Computed values

formula, space group, method, result
Mg₃In, P6₃/mmc, DFT (r2SCAN), "square root of the c-axis mean-square displacement (MSD) of Mg at 298 K 0.128 angstrom; root mean square atomic displacement (Mg, ⊥ c, 298 K) 0.121 angstrom; square root of the c-axis mean-square displacement (MSD) of In at 298 K 0.120 angstrom; root mean square atomic displacement (In, ⊥ c, 298 K) 0.112 angstrom"
Co₆GaAl₅, Cmmm, DFT (r2SCAN), rms displacement of Co along the a axis at 298 K 0.059 angstrom; u_rms(Co) along b at 298 K 0.059 angstrom; square root of the c-axis mean-square displacement (MSD) of Co at 298 K 0.058 angstrom; rms displacement of Ga along the a axis at 298 K 0.061 angstrom; u_rms(Ga) along b at 298 K 0.061 angstrom; square root of the c-axis mean-square displacement (MSD) of Ga at 298 K 0.059 angstrom
SrNi(SeO₄)₂, R3̄, r2SCAN+U, "square root of the c-axis mean-square displacement (MSD) of O at 298 K 0.114 angstrom; root mean square atomic displacement (O, ⊥ c, 298 K) 0.102 angstrom"
K₂Li(NH₂)₃, P4₂/m, DFT (r2SCAN), "square root of the c-axis mean-square displacement (MSD) of H at 298 K 0.256 angstrom; root mean square atomic displacement (H, ⊥ c, 298 K) 0.246 angstrom"
BaBAsS4, Pnma, r2SCAN+rVV10, rms displacement of As along the a axis at 298 K 0.127 angstrom; u_rms(As) along b at 298 K 0.112 angstrom; square root of the c-axis mean-square displacement (MSD) of As at 298 K 0.125 angstrom; rms displacement of S along the a axis at 298 K 0.145 angstrom; u_rms(S) along b at 298 K 0.127 angstrom; square root of the c-axis mean-square displacement (MSD) of S at 298 K 0.122 angstrom
CrRh₂Te₄, C2/m, DFT (r2SCAN), rms displacement of Te along the a axis at 298 K 0.091 angstrom; u_rms(Te) along b at 298 K 0.082 angstrom; square root of the c-axis mean-square displacement (MSD) of Te at 298 K 0.081 angstrom
Sr3CrN3, P63/m, DFT (r2SCAN), "square root of the c-axis mean-square displacement (MSD) of Sr at 298 K 0.086 angstrom; root mean square atomic displacement (Sr, ⊥ c, 298 K) 0.095 angstrom; square root of the c-axis mean-square displacement (MSD) of Cr at 298 K 0.076 angstrom; root mean square atomic displacement (Cr, ⊥ c, 298 K) 0.079 angstrom; square root of the c-axis mean-square displacement (MSD) of N at 298 K 0.101 angstrom; root mean square atomic displacement (N, ⊥ c, 298 K) 0.095 angstrom"
CdGe2O5, P-1, DFT (r2SCAN), rms displacement of Cd along the a axis at 298 K 0.076 angstrom; u_rms(Cd) along b at 298 K 0.079 angstrom; square root of the c-axis mean-square displacement (MSD) of Cd at 298 K 0.112 angstrom; rms displacement of Ge along the a axis at 298 K 0.061 angstrom; u_rms(Ge) along b at 298 K 0.059 angstrom; square root of the c-axis mean-square displacement (MSD) of Ge at 298 K 0.059 angstrom
Ba2SnSe2S2, P21/m, r2SCAN+rVV10, rms displacement of Se along the a axis at 298 K 0.134 angstrom; u_rms(Se) along b at 298 K 0.187 angstrom; square root of the c-axis mean-square displacement (MSD) of Se at 298 K 0.111 angstrom; rms displacement of S along the a axis at 298 K 0.123 angstrom; u_rms(S) along b at 298 K 0.106 angstrom; square root of the c-axis mean-square displacement (MSD) of S at 298 K 0.126 angstrom
Ag2CdSnS4, I-42m, r2SCAN+rVV10, "square root of the c-axis mean-square displacement (MSD) of S at 298 K 0.138 angstrom; root mean square atomic displacement (S, ⊥ c, 298 K) 0.152 angstrom"
BaCaCuO₃, C2/m, DFT (r2SCAN), rms displacement of Cu along the a axis at 298 K 0.067 angstrom; u_rms(Cu) along b at 298 K 0.065 angstrom; square root of the c-axis mean-square displacement (MSD) of Cu at 298 K 0.083 angstrom; rms displacement of O along the a axis at 298 K 0.080 angstrom; u_rms(O) along b at 298 K 0.084 angstrom; square root of the c-axis mean-square displacement (MSD) of O at 298 K 0.103 angstrom
SrSc2F8, C2/m, DFT (r2SCAN), rms displacement of Sr along the a axis at 298 K 0.094 angstrom; u_rms(Sr) along b at 298 K 0.083 angstrom; square root of the c-axis mean-square displacement (MSD) of Sr at 298 K 0.098 angstrom; rms displacement of Sc along the a axis at 298 K 0.071 angstrom; u_rms(Sc) along b at 298 K 0.073 angstrom; square root of the c-axis mean-square displacement (MSD) of Sc at 298 K 0.068 angstrom
Cs₂Ni₃Se₄, Fmmm, r2SCAN+rVV10, rms displacement of Cs along the a axis at 298 K 0.126 angstrom; u_rms(Cs) along b at 298 K 0.130 angstrom; square root of the c-axis mean-square displacement (MSD) of Cs at 298 K 0.151 angstrom; rms displacement of Ni along the a axis at 298 K 0.105 angstrom; u_rms(Ni) along b at 298 K 0.104 angstrom; square root of the c-axis mean-square displacement (MSD) of Ni at 298 K 0.125 angstrom
beta-K2SO4-type Cs₂ZnCl₄, -, r2SCAN+rVV10, rms displacement of Cl along the a axis at 298 K 0.175 angstrom; u_rms(Cl) along b at 298 K 0.196 angstrom; square root of the c-axis mean-square displacement (MSD) of Cl at 298 K 0.207 angstrom
Cs₃(B₁₂H₁₂)Cl, R3̄m, DFT (r2SCAN), "square root of the c-axis mean-square displacement (MSD) of Cs at 298 K 0.175 angstrom; root mean square atomic displacement (Cs, ⊥ c, 298 K) 0.163 angstrom; square root of the c-axis mean-square displacement (MSD) of B at 298 K 0.138 angstrom; root mean square atomic displacement (B, ⊥ c, 298 K) 0.131 angstrom; square root of the c-axis mean-square displacement (MSD) of H at 298 K 0.198 angstrom; root mean square atomic displacement (H, ⊥ c, 298 K) 0.188 angstrom"
MgFeSiO4, Pnma, r2SCAN+U, rms displacement of Mg along the a axis at 298 K 0.069 angstrom; u_rms(Mg) along b at 298 K 0.077 angstrom; square root of the c-axis mean-square displacement (MSD) of Mg at 298 K 0.076 angstrom; rms displacement of Fe along the a axis at 298 K 0.083 angstrom; u_rms(Fe) along b at 298 K 0.073 angstrom; square root of the c-axis mean-square displacement (MSD) of Fe at 298 K 0.068 angstrom
ScAu₄, I4/m, DFT (r2SCAN), "square root of the c-axis mean-square displacement (MSD) of Sc at 298 K 0.079 angstrom; root mean square atomic displacement (Sc, ⊥ c, 298 K) 0.080 angstrom; square root of the c-axis mean-square displacement (MSD) of Au at 298 K 0.087 angstrom; root mean square atomic displacement (Au, ⊥ c, 298 K) 0.087 angstrom"
KAlF₄, P2₁/m, DFT (r2SCAN), rms displacement of F along the a axis at 298 K 0.126 angstrom; u_rms(F) along b at 298 K 0.104 angstrom; square root of the c-axis mean-square displacement (MSD) of F at 298 K 0.122 angstrom
Cu2MgSiTe4, I-42m, r2SCAN+rVV10, "square root of the c-axis mean-square displacement (MSD) of Te at 298 K 0.109 angstrom; root mean square atomic displacement (Te, ⊥ c, 298 K) 0.109 angstrom"
BaMn(CO₃)F₂, P6₃/m, r2SCAN+U, "square root of the c-axis mean-square displacement (MSD) of Ba at 298 K 0.094 angstrom; root mean square atomic displacement (Ba, ⊥ c, 298 K) 0.105 angstrom; square root of the c-axis mean-square displacement (MSD) of Mn at 298 K 0.094 angstrom; root mean square atomic displacement (Mn, ⊥ c, 298 K) 0.106 angstrom; square root of the c-axis mean-square displacement (MSD) of C at 298 K 0.102 angstrom; root mean square atomic displacement (C, ⊥ c, 298 K) 0.085 angstrom"
AgInSbSe4, Imma, r2SCAN+rVV10, rms displacement of Ag along the a axis at 298 K 0.156 angstrom; u_rms(Ag) along b at 298 K 0.182 angstrom; square root of the c-axis mean-square displacement (MSD) of Ag at 298 K 0.150 angstrom; rms displacement of In along the a axis at 298 K 0.153 angstrom; u_rms(In) along b at 298 K 0.134 angstrom; square root of the c-axis mean-square displacement (MSD) of In at 298 K 0.158 angstrom
Rb₃Sn₂(SO₄)₂Cl₃, C2/m, DFT (r2SCAN), rms displacement of Rb along the a axis at 298 K 0.165 angstrom; u_rms(Rb) along b at 298 K 0.171 angstrom; square root of the c-axis mean-square displacement (MSD) of Rb at 298 K 0.151 angstrom; rms displacement of Sn along the a axis at 298 K 0.145 angstrom; u_rms(Sn) along b at 298 K 0.148 angstrom; square root of the c-axis mean-square displacement (MSD) of Sn at 298 K 0.156 angstrom
InBF₄, Pnma, DFT (r2SCAN), rms displacement of In along the a axis at 298 K 0.205 angstrom; u_rms(In) along b at 298 K 0.235 angstrom; square root of the c-axis mean-square displacement (MSD) of In at 298 K 0.228 angstrom; rms displacement of B along the a axis at 298 K 0.208 angstrom; u_rms(B) along b at 298 K 0.202 angstrom; square root of the c-axis mean-square displacement (MSD) of B at 298 K 0.203 angstrom
MnCrO₄, Cmcm, r2SCAN+U, rms displacement of O along the a axis at 298 K 0.100 angstrom; u_rms(O) along b at 298 K 0.103 angstrom; square root of the c-axis mean-square displacement (MSD) of O at 298 K 0.101 angstrom
ScHf4N5, I4/m, DFT (r2SCAN), "square root of the c-axis mean-square displacement (MSD) of Sc at 298 K 0.056 angstrom; root mean square atomic displacement (Sc, ⊥ c, 298 K) 0.056 angstrom; square root of the c-axis mean-square displacement (MSD) of Hf at 298 K 0.053 angstrom; root mean square atomic displacement (Hf, ⊥ c, 298 K) 0.051 angstrom; square root of the c-axis mean-square displacement (MSD) of N at 298 K 0.060 angstrom; root mean square atomic displacement (N, ⊥ c, 298 K) 0.059 angstrom"
Pb3P4O13, P-1, DFT (r2SCAN), rms displacement of Pb along the a axis at 298 K 0.108 angstrom; u_rms(Pb) along b at 298 K 0.114 angstrom; square root of the c-axis mean-square displacement (MSD) of Pb at 298 K 0.111 angstrom; rms displacement of P along the a axis at 298 K 0.090 angstrom; u_rms(P) along b at 298 K 0.092 angstrom; square root of the c-axis mean-square displacement (MSD) of P at 298 K 0.092 angstrom
Ba₂Ni₇F₁₈, P1̄, r2SCAN+U, rms displacement of F along the a axis at 298 K 0.098 angstrom; u_rms(F) along b at 298 K 0.100 angstrom; square root of the c-axis mean-square displacement (MSD) of F at 298 K 0.098 angstrom
Ag₃CuIn₄Te₈, P4̄, r2SCAN+rVV10, "square root of the c-axis mean-square displacement (MSD) of Te at 298 K 0.134 angstrom; root mean square atomic displacement (Te, ⊥ c, 298 K) 0.130 angstrom"
Sr₂GdNbO₆, P2₁/c, DFT (r2SCAN), rms displacement of Sr along the a axis at 298 K 0.088 angstrom; u_rms(Sr) along b at 298 K 0.089 angstrom; square root of the c-axis mean-square displacement (MSD) of Sr at 298 K 0.090 angstrom; rms displacement of Gd along the a axis at 298 K 0.066 angstrom; u_rms(Gd) along b at 298 K 0.065 angstrom; square root of the c-axis mean-square displacement (MSD) of Gd at 298 K 0.068 angstrom
marcasite-type RuSb₂, -, DFT (r2SCAN), rms displacement of Ru along the a axis at 298 K 0.057 angstrom; u_rms(Ru) along b at 298 K 0.057 angstrom; square root of the c-axis mean-square displacement (MSD) of Ru at 298 K 0.059 angstrom; rms displacement of Sb along the a axis at 298 K 0.063 angstrom; u_rms(Sb) along b at 298 K 0.066 angstrom; square root of the c-axis mean-square displacement (MSD) of Sb at 298 K 0.067 angstrom
AgCrHfS₄, Cm, DFT (r2SCAN), rms displacement of Ag along the a axis at 298 K 0.154 angstrom; u_rms(Ag) along b at 298 K 0.291 angstrom; square root of the c-axis mean-square displacement (MSD) of Ag at 298 K 0.184 angstrom; rms displacement of Cr along the a axis at 298 K 0.094 angstrom; u_rms(Cr) along b at 298 K 0.081 angstrom; square root of the c-axis mean-square displacement (MSD) of Cr at 298 K 0.083 angstrom
Ba3Ta6Si4O26, P-62m, DFT (r2SCAN), "square root of the c-axis mean-square displacement (MSD) of Ba at 298 K 0.086 angstrom; root mean square atomic displacement (Ba, ⊥ c, 298 K) 0.090 angstrom; square root of the c-axis mean-square displacement (MSD) of Ta at 298 K 0.069 angstrom; root mean square atomic displacement (Ta, ⊥ c, 298 K) 0.058 angstrom; square root of the c-axis mean-square displacement (MSD) of Si at 298 K 0.061 angstrom; root mean square atomic displacement (Si, ⊥ c, 298 K) 0.060 angstrom"